First-principles data

Q: What does HISS + one-dimensional multiphonon theory with HSE06 coupling give for the Sc–vacancy complex (Sc_{Si}–v_{C}) in 4H-silicon carbide (hk pair with h on the C sublattice and k on the Si sublattice, net magnetic moment 0 μB when the charge is +1 and 1 μB when it is 0) (remark: other routes probably dominate; such values missed their lab check badly, and real capture can be far faster)?
A: The direct NMP hole capture cross section, 300 K, charge state 0 is 1.7e-21 cm².

Task: estimate the DD-r2SCAN + one-dimensional multiphonon theory with HSE06 coupling result for an interstitial N atom (N_{i}) in ordered Hf0.5Zr0.5O2 in Pc, monoclinic (μ_tot(q = +1) = 0 μB, μ_tot(q = 0) = 1 μB) (remark: a lower electronic state was found; one vibration describes it poorly; from an extrapolated curve; other routes probably dominate; such values missed their lab check badly, and real capture can be far faster).
Answer: direct NMP electron capture cross section, 300 K, charge state +1 1.3e-15 cm²

Task: estimate the DD-r2SCAN + one-dimensional multiphonon theory with HSE06 coupling result for the As–vacancy complex (As_{Ga}–v_{Ga}) in gallium(III) arsenide (μ_tot(q = 0) = 1 μB, μ_tot(q = -1) = 0 μB) (remark: from an extrapolated curve; such values missed their lab check badly, and real capture can be far faster).
Answer: direct NMP hole capture cross section, 300 K, charge state -1 1.2e-14 cm²

Task: estimate the DD-r2SCAN + one-dimensional multiphonon theory with HSE06 coupling result for a missing Ti atom (v_{Ti}) in tetragonal STO (μ_tot(q = -1) = 1 μB, μ_tot(q = -2) = 0 μB, q = -2 in a metastable atomic configuration) (remark: one charge is never the lowest (negative U); depends on the cell's size; may include a distortion of the host itself; from an extrapolated curve; other routes probably dominate; depends on where the coupling is taken; such values missed their lab check badly, and real capture can be far faster).
Answer: direct NMP hole capture cross section, 300 K, charge state -2 1.1e-17 cm²

Task: estimate the r2SCAN + one-dimensional multiphonon theory with HSE06 coupling result for a Ta-for-Al substitution (Ta_{Al}) in aluminum nitride (μ_tot(q = +1) = 1 μB, μ_tot(q = 0) = 2 μB) (remark: the carrier changes its orbital on the way; other routes probably dominate; depends on where the coupling is taken; such values missed their lab check badly, and real capture can be far faster).
Answer: direct NMP electron capture cross section, 300 K, charge state +1 2e-17 cm²

Q: What does r2SCAN + one-dimensional multiphonon theory with HSE06 coupling give for Al on Ge's site next to In on Ge's site in diamond-cubic Ge in Fd-3m (net spin 1 μB at charge -1 and 0 μB at charge -2) (remark: the pair isn't bound at some charges; such values missed their lab check badly, and real capture can be far faster)?
A: The direct NMP electron capture cross section, 300 K, charge state -1 is 4.2e-17 cm².

Q: What does HSE06 + one-dimensional multiphonon theory give for a Na-for-Ga substitution (Na_{Ga}) in beta-gallium(III) oxide in C2/m, monoclinic (on Ga bonded to 6 O at 2.00 Å on average, magnetization 1 μB per cell at charge -1 and 0 μB per cell at charge -2) (remark: the carrier changes its orbital on the way; the host also self-traps holes; from an extrapolated curve; near or past the s-wave limit, so it only shows fast capture; such values missed their lab check badly, and real capture can be far faster)?
A: The direct NMP hole capture cross section, 300 K, charge state -2 is 2.3e-13 cm², the direct NMP hole capture cross section, 150 K, charge state -2 is 3.7e-13 cm², the direct NMP hole capture cross section, 450 K, charge state -2 is 1.9e-13 cm², the hole capture coefficient Cp at 300 K by direct multiphonon capture, initial charge state -2 is 1.4e-06 cm³/s and the activation energy of the hole capture cross section near 300 K for charge state -2 is -0.01 eV.

Q: What does r2SCAN + one-dimensional multiphonon theory with HSE06 coupling give for a Nb-for-Cd substitution (Nb_{Cd}) in cadmium telluride (μ_tot(q = +2) = 1 μB, μ_tot(q = +1) = 2 μB) (remark: one charge would lose its carrier to a band; other routes probably dominate; depends on where the coupling is taken; such values missed their lab check badly, and real capture can be far faster)?
A: The direct NMP hole capture cross section, 300 K, charge state +1 is 2.2e-23 cm².

Task: estimate the r2SCAN + one-dimensional multiphonon theory with HSE06 coupling result for a Ge-for-Zn substitution (Ge_{Zn}) in zinc(II) selenide (μ_tot(q = +2) = 0 μB, μ_tot(q = +1) = 1 μB) (remark: from an extrapolated curve; other routes probably dominate; such values missed their lab check badly, and real capture can be far faster).
Answer: direct NMP electron capture cross section, 300 K, charge state +2 1.4e-15 cm²

Task: estimate the DD-r2SCAN + one-dimensional multiphonon theory with HSE06 coupling result for a Co-for-Mg substitution (Co_{Mg}) in magnesia (μ_tot(q = +1) = 2 μB, μ_tot(q = 0) = 3 μB, q = +1 in a metastable atomic configuration) (remark: a lower electronic state was found; the carrier changes its orbital on the way; from an extrapolated curve; other routes probably dominate; such values missed their lab check badly, and real capture can be far faster).
Answer: direct NMP hole capture cross section, 300 K, charge state 0 1.8e-19 cm²

Task: estimate the HSE06 + one-dimensional multiphonon theory result for Hg on Sn's site in rutile SnO2 in P42/mnm (net spin 2 μB at charge 0 and 1 μB at charge -1) (remark: from an extrapolated curve; depends on where the coupling is taken; such values missed their lab check badly, and real capture can be far faster).
Answer: direct NMP electron capture cross section, 300 K, charge state 0 4.7e-16 cm², direct NMP electron capture cross section, 150 K, charge state 0 4.7e-16 cm², direct NMP electron capture cross section, 450 K, charge state 0 5.3e-16 cm², electron capture coefficient Cn at 300 K by direct multiphonon capture, initial charge state 0 1.1e-08 cm³/s and activation energy of the electron capture cross-section near 300 K, charge state 0 0.01 eV

Task: estimate the DD-r2SCAN + one-dimensional multiphonon theory with HSE06 coupling result for a Pt-for-Al substitution (Pt_{Al}) in alpha-aluminum oxide (μ_tot(q = -1) = 2 μB, μ_tot(q = -2) = 1 μB) (remark: one charge is never the lowest (negative U); from an extrapolated curve; other routes probably dominate; such values missed their lab check badly, and real capture can be far faster).
Answer: direct NMP electron capture cross section, 300 K, charge state -1 5.3e-20 cm²

Q: What does HSE06 + one-dimensional multiphonon theory give for N on O's site in cubic Y2O3 in Ia-3 (net spin 1 μB at charge +2 and 0 μB at charge +1) (remark: one charge is never the lowest (negative U); the spin is unsure; the host also self-traps holes; such values missed their lab check badly, and real capture can be far faster)?
A: The direct NMP hole capture cross section, 300 K, charge state +1 is 8e-21 cm², the direct NMP hole capture cross section, 150 K, charge state +1 is 3.3e-22 cm², the direct NMP hole capture cross section, 450 K, charge state +1 is 4.4e-20 cm², the hole capture coefficient Cp at 300 K by direct multiphonon capture, initial charge state +1 is 5.5e-14 cm³/s and the activation energy of the hole capture cross section near 300 K for charge state +1 is 0.11 eV.

Task: estimate the HISS + one-dimensional multiphonon theory with HSE06 coupling result for a C-for-S substitution (C_{S}) in tungstenite (tungsten disulphide) in P63/mmc, hexagonal (μ_tot(q = 0) = 0 μB, μ_tot(q = -1) = 1 μB) (remark: from an extrapolated curve; other routes probably dominate; such values missed their lab check badly, and real capture can be far faster).
Answer: direct NMP electron capture cross section, 300 K, charge state 0 1.9e-24 cm²

Task: estimate the DD-r2SCAN + one-dimensional multiphonon theory with HSE06 coupling result for W on In's site next to a vacancy of Zn in InGaZnO4 in P2/m (with its cations ordered, on the In site with 6 O neighbours at a mean 2.19 Å, net spin 1 μB at charge +2 and 0 μB at charge +1) (remark: the carrier changes its orbital on the way; from an extrapolated curve; such values missed their lab check badly, and real capture can be far faster).
Answer: direct NMP hole capture cross section, 300 K, charge state +1 2.4e-18 cm²

Q: What does DD-r2SCAN + one-dimensional multiphonon theory with HSE06 coupling give for the Mg–Ti complex (Mg_{Hf}–Ti_{Hf}) in baddeleyite-type hafnia (μ_tot(q = 0) = 0 μB, μ_tot(q = -1) = 1 μB, q = -1 in a metastable atomic configuration) (remark: one charge is never the lowest (negative U); from an extrapolated curve; such values missed their lab check badly, and real capture can be far faster)?
A: The direct NMP electron capture cross section, 300 K, charge state 0 is 4.9e-19 cm².

Task: estimate the HISS + one-dimensional multiphonon theory with HSE06 coupling result for a vanadium-for-Ti substitution in anatase (titania) (μ_tot(q = +2) = 1 μB, μ_tot(q = +1) = 0 μB) (remark: the same atoms are lower as another defect; the host also self-traps holes; such values missed their lab check badly, and real capture can be far faster).
Answer: direct NMP hole capture cross section, 300 K, charge state +1 1.6e-15 cm²

Task: estimate the DD-r2SCAN + one-dimensional multiphonon theory with HSE06 coupling result for a Mn-for-B substitution (Mn_{B}) in boron nitride in F-43m, cubic (μ_tot(q = +1) = 3 μB, μ_tot(q = 0) = 4 μB, q = +1 in a metastable atomic configuration) (remark: the carrier changes its orbital on the way; from an extrapolated curve; such values missed their lab check badly, and real capture can be far faster).
Answer: direct NMP hole capture cross section, 300 K, charge state 0 4.9e-19 cm²

Task: estimate the DD-r2SCAN + one-dimensional multiphonon theory with HSE06 coupling result for the H–N complex (H_{i}–N_{i}) in gallium(III) nitride (μ_tot(q = +1) = 1 μB, μ_tot(q = 0) = 0 μB) (remark: other routes probably dominate; depends on where the coupling is taken; such values missed their lab check badly, and real capture can be far faster).
Answer: direct NMP electron capture cross section, 300 K, charge state +1 5.7e-18 cm²

Q: What does HSE06 + one-dimensional multiphonon theory give for the C–P complex (C_{O}–P_{Si}) in quartz (silicon dioxide) in P3221, trigonal (μ_tot(q = +1) = 2 μB, μ_tot(q = 0) = 1 μB) (remark: such values missed their lab check badly, and real capture can be far faster)?
A: The direct NMP hole capture cross section, 300 K, charge state 0 is 1.1e-20 cm², the direct NMP hole capture cross section, 150 K, charge state 0 is 5.4e-21 cm², the direct NMP hole capture cross section, 450 K, charge state 0 is 3.4e-20 cm², the hole capture coefficient Cp at 300 K by direct multiphonon capture, initial charge state 0 is 6e-14 cm³/s and the activation energy of the hole capture cross section near 300 K for charge state 0 is 0.05 eV.